First-principles data

When tetragonal ZrGeTe (P4/nmm) is calculated with r2SCAN, the magnetic moment is 0.0 μB per atom.
When trigonal Ca2H3I (P-3m1) is calculated with r²SCAN+rVV10, the magnetic moment is 0.0 μB per atom.
When Li4Ge4Te3Se3 (Cm) is calculated with r²SCAN+rVV10, the magnetic moment is 0.0 μB per atom.
When rhombohedral InTlSe2 (R-3m) is calculated with r2SCAN, the magnetic moment is 0.0 μB per atom.
When tetragonal GaBN2 (I-42d) is calculated with HSE06, the magnetic moment is 0.0 μB per atom.
When ZrGeO4 (P-421m) is calculated with PBE, the magnetic moment is 0.0 μB per atom.
We ran r2SCAN on orthorhombic MgNaSb (Pnma) and found that its magnetic moment is 0.0 μB per atom.
When NaAg2Bi (P6/mmm) is calculated with r2SCAN, the magnetic moment is 0.0 μB per atom.
When tetragonal Pd2CsSi2 (I4/mmm) is calculated with r2SCAN, the magnetic moment is 0.0 μB per atom.
When trigonal Be4CuV (P3m1) is calculated with LDA, the magnetic moment is 0.0 μB per atom.
We ran r²SCAN+rVV10 on orthorhombic SnK2O2 (P212121) and found that its magnetic moment is 0.0 μB per atom.
When orthorhombic W2O9B2 (Pba2) is calculated with r2SCAN, the magnetic moment is 0.0 μB per atom.
When hexagonal TlPdNd (P-62m) is calculated with r2SCAN (remark: 4f moments left out), the magnetic moment is 0.0 μB per atom.
When orthorhombic MgBaSi (Pnma) is calculated with HSE06, the magnetic moment is 0.0 μB per atom.
We ran LDA on cubic PdRuNb6 (Pm-3) and found that its magnetic moment is 0.0 μB per atom.
We ran r2SCAN on La3Y2C (P63/mmc) and found that its magnetic moment is 0.1 μB per atom.